[r²SCAN] HfTi2N3 (Pnma): density = 8.50 g/cm³, energy above competing phases = 36 meV/atom, cohesive energy = 6.91 eV/atom, states at Fermi level = 0.46 per eV per atom
[r²SCAN] ZrTaN (P4/nmm, no. 129): formation energy = -1.27 eV/atom
[r²SCAN] BaZr2Si2O (Pmmn, no. 59): magnetic moment = 0.00 μB/atom
[r²SCAN] Fe6Ge2P (P-62m, no. 189), (11-21) surface plane, slab: large: adsorption energy of F by r2SCAN = -0.74 eV
[r²SCAN] Re3Co (Pmmn): volume = 13.6 Å³/atom
[r²SCAN+rVV10] Sn5O6 (P2/c, no. 13): magnetic moment = 0.00 μB/atom
[r²SCAN] Cu3Ru4O12 (Im-3, no. 204): shear modulus = 109 GPa, Young's modulus = 284 GPa
[r²SCAN] gallia (Ga2O3) (P6_3/mmc, no. 194), (10-14) surface plane: surface energy = 1.21 J/m2
[HSE06] Ca3V12O29(BO3) (P1, no. 1): volume = 13.7 Å³/atom
[r²SCAN with spin-orbit coupling] CaCdIn(OH)S3 (R-3m): band gap with spin-orbit coupling in r2SCAN = 1.56 eV
[r²SCAN+rVV10] arsenopyrite-type RuSbTe: volume = 22.1 Å³/atom
[r²SCAN] Bi12AuTa3O28 (P1, no. 1), (100) surface plane: surface energy = 0.59 J/m2